Simulation summary

| Formula | Symmetry | Theory | Remark | ΔE vs. anatase [meV per atom] |
|---|---|---|---|---|
| O<sub>2</sub>Ti | Pnma | GFN1-xTB (tight binding) | doubtful: it relaxed to a cell whose proportions differ from the given one's by over 8% | 56.20 |